PBE predicts that Co3Pd2Ni2 (R3m) (-1.6% biaxial strain in the (0001) plane) has a net magnetic moment of 1.03 μB per atom.